First-principles data

pristine NiSi(010) in the Pnma setting with b as the smallest lattice parameter, surface Ni atom (bonded to 4 Si, and to Cl of the adsorbate; 0.2 Å above the adsorbate-free surface's top heavy atom) beside intact adsorbed SiMe2Cl2, 0.89 nm⁻² coverage by PBEsol ΔSCF on r²SCAN+rVV10 geometries (remark: its lab check passed, but had no case like this; the thin slab distorts; the surface is metastable, as it has a lower form; its calibration, in a metal, may not carry over; at best metastable, as a reacted form is lower) => Ni 2p3/2 BE (vs. E<sub>F</sub>, one-point calibration to experiment) 852.83 eV